- ZrGeO4 [Pmn2_1]: GW (G₀W₀@PBE) calculated minimum direct band gap 3.367 eV